Calculated properties

1. alpha-Ti₃SiC₂(0001), terminated by Si over Ti: r2SCAN meta-GGA work function Φ 5.05 eV [measured: Ti3SiC2 (P63/mmc): work function 5.07 eV]
2. La3ZnAlS7 (P63), self-trapped electron: r2SCAN meta-GGA energy gain of the trapped state over the delocalized state 0.34 eV, level position below the CBM 1.63 eV, structural distortion energy ΔE_dist 1.29 eV, activation energy for hopping 0.10 eV
3. Ta₃Ge (I4̄), neutral V_Ge center, in the germanium-rich limit: r2SCAN meta-GGA unrelaxed formation energy E_f 4.16 eV, Δμ_tot 0.0 Bohr magnetons
4. Ge₀.₁₂₅V₀.₈₇₅O₂ (Pmma), random-alloy phase: r²SCAN+U (remark: The cell didn't keep the structure that is given, since the atoms of one kind of site moved 0.10 Å together, so its values are those of a distorted form) energy of mixing -0.4 meV atom⁻¹, solid-solution interaction parameter W -0.010 eV per shared site, net spin magnetic moment per atom 0.29 Bohr magnetons per atom, mass density 4.85 g/cm3, relative volume deviation from Vegard's law -0.1 %
5. stannite CdCu₂SiTe₄, vacancy-mediated Cu self-diffusion, ion charge: 1, path: the easiest: HSE06 on a learned potential's paths migration barrier 0.83 eV
6. SnMgHo(101) (I4/mmm), terminated by Mg over Ho: r2SCAN meta-GGA work function Φ 3.65 eV
7. Cu3PSe3S (Cm), interstitial Cu, in the growth that favours it most: r²SCAN with HSE06 band edges defect formation energy E^f for a mid-gap Fermi level 1.35 eV
8. 4H-SiC, Taᵢ center: DD-RSH-CAM trap level E_t − E_v (+5/+4) 0.10 eV, trap depth E_c − E_t (+5/+4) 3.26 eV, trap level E_t − E_v (+4/+3) 0.40 eV, trap depth E_c − E_t (+4/+3) 2.95 eV, trap level E_t − E_v (+3/+2) 1.23 eV, trap depth E_c − E_t (+3/+2) 2.12 eV
9. Ca₂BaSe₃(101̄0) (P3̄m1), terminated by half a layer of BaSe over CaSe, from the bulk band edges: r²SCAN+rVV10 CBM depth below vacuum 2.24 eV
10. GdP₅(100) (P2₁/m), terminated by half a layer of Gd over 3 P, 2 P, 2 P, 3 P, 2 Gd and 3 P, from the bulk band edges: HSE06 hybrid DFT CBM depth below vacuum 3.92 eV
11. Zn4B6O12S (I-43m), (110) surface, ending in half a plane of B over 2 O, from the bulk band edges: r2SCAN meta-GGA E_vac − E_VBM 8.54 eV
12. Cu₃Y₅(101) (P4/mmm), terminated by Y over Y, Y, Y and Y: r2SCAN meta-GGA work function Φ 3.34 eV
13. m-HfO₂, nearest-neighbor C_O–Cuᵢ pair: PBE0 (remark: C_O–Cu_i(+5) may not be converged; a level of C_O–Cu_i may be missing) pairing energy for C_O⁺⁴ + Cuᵢ⁺¹ -> (C_O-Cuᵢ)⁺⁵ (isolated defects minus complex) -0.03 eV
14. ScGa7N8 (Cm): r2SCAN meta-GGA energy above the convex hull 71 meV atom⁻¹, E_coh 4.66 eV/atom, mass density 5.70 g/cm3
15. Cr₂Al₄O₉(0001) (P3̄c1), terminated by Al over 3 O: r²SCAN+U γ_surf 1.83 J m-2
16. CsYSe₂O₈ (P3̄m1), F_O center, 2d (1/3, 2/3, z) with z = 0.09: HSE06 hybrid DFT (remark: The perfect crystal gains by a distortion that a defect or a carrier set off in another calculation, so it is probably unstable at 0 K, and these numbers are for the undistorted form) trap level E_t − E_v (+1/−1) 2.99 eV, trap depth E_c − E_t (+1/−1) 3.17 eV
17. KPr(SO4)2 (P-1), neutral S vacancy, site 2i at 0.28 0.8 0.95, S-rich: r2SCAN meta-GGA change in net magnetisation with 4f moments omitted 0.0 Bohr magnetons
18. tetragonal Mo₅Si₃(110) (I4/mcm), terminated by half a layer of Si over 2 Mo: r2SCAN meta-GGA scalar surface stress ½ Tr f (positive if tensile) 3.4 N/m
19. SrLaCrO4 (I4mm), (110) surface, ending in half a plane of O over SrLaCrO2, from the bulk band edges: HSE06 hybrid DFT CBM depth below vacuum 1.99 eV
20. 8H-ZnS, Cu_Zn center, Wyck. 2b, frac. coords. 1/3 2/3 0.12: r²SCAN with HSE06 band edges trap level E_t − E_v (+1/0) 0.32 eV, trap depth E_c − E_t (+1/0) 3.06 eV, trap level E_t − E_v (0/−1) 1.20 eV, trap depth E_c − E_t (0/−1) 2.19 eV [measured: ZnS (phase not stated): defect level above the valence band 1250 meV (for Cu, acceptor), defect level above the valence band 1.2 eV (for Cu, acceptor, approximate)]
21. orthorhombic perovskite ZrPbO₃ (Pbam): r2SCAN meta-GGA ΔE_f -2.71 eV/atom
22. CuAlCl4 (P-42c), S on Cl's site: DD-RSH-CAM (remark: further charges may be stable) trap level E_t − E_v (0/−1) 4.27 eV, trap depth E_c − E_t (0/−1) 3.11 eV
23. CdSiAsP (Cc), Nb_Si center, in the growth regime where the defect forms most readily: r²SCAN with HSE06 band edges energy of formation for net charge +1 with the electron chemical potential at the VBM 1.79 eV, energy of formation for net charge 0 with the electron chemical potential at the VBM 2.38 eV, energy of formation for net charge -1 with the electron chemical potential at the VBM 3.70 eV, energy of formation for net charge -2 with the electron chemical potential at the VBM 6.02 eV
24. Cs₂O₂ (Immm), Cl_O center: r²SCAN+rVV10 with HSE06 band edges free-to-bound emission linewidth at 300 K (electron capture in charge state 0) 0.54 eV
25. WScN₃(001) (P2₁/m), terminated by N over W, from the bulk band edges: HSE06 hybrid DFT E_vac − E_VBM 6.72 eV
26. YAG (Al₅Y₃O₁₂) (Ia3̄d), Ta_Y center: DD-RSH-CAM ZPL (h⁺ capture at q = +1) 4.41 eV, relaxation energy for hole capture in charge state +1 1.07 eV, mean phonon energy E_ph for capture of a hole by the +1 charge state 80 meV, lower bound on the Huang–Rhys factor S for hole capture in charge state +1 13.3, classical activation energy for non-radiative capture of a hole by the defect with charge +1 2.63 eV, luminescence peak if a centre of charge +1 captures a hole radiatively 3.34 eV
27. CaCu4P2 (P42/mnm), Ca and Cu on each other's sites, charge: 0: r2SCAN meta-GGA formation energy of a pair of neighbouring anti-site defects 3.85 eV
28. MgTe₂O₅ (Pbcn), F_O center, defect on 8d at 0.19, 0.21, 0.18, under the growth conditions where it forms most easily: r²SCAN with HSE06 band edges energy of formation for net charge +1 with the electron chemical potential at the VBM -0.47 eV, energy of formation for net charge 0 with the electron chemical potential at the VBM 1.65 eV, energy of formation for net charge -1 with the electron chemical potential at the VBM 3.42 eV
29. D023-Ga₃Zr(101), terminated by Ga over Ga, Ga and Zr and, on the other side, terminated by Ga over Ga and Zr: r2SCAN meta-GGA mean surface excess energy per unit area 1.37 J m-2, mean direction-averaged surface stress (tensile positive) 1.6 N/m
30. ZnSiP₁.₇₈₁As₀.₂₁₉ (I4̄2d), random-alloy phase: r2SCAN meta-GGA energy of mixing 2.7 meV atom⁻¹, solid-solution interaction parameter W 0.056 eV per shared site, mass density 3.57 g/cm3, relative volume deviation from Vegard's law 0.0 %
31. Os₄NdB₄(110) (P4₂/n), terminated by half a layer of Nd over B: r2SCAN meta-GGA scalar surface stress ½ Tr f (positive if tensile) 0.4 N/m
32. In₂Zr(101) (I4₁/amd), terminated by In over In, In and Zr: r2SCAN meta-GGA outward relaxation of surface In atoms relative to the slab center -0.20 Å